Calculated properties

Formula & Symmetry & Theory & E$_{f}$ [eV/atom] \\
\hline
GaAl$_{2}$As$_{2}$Sb & Cm & DFT-PBEsol & -0.3 \\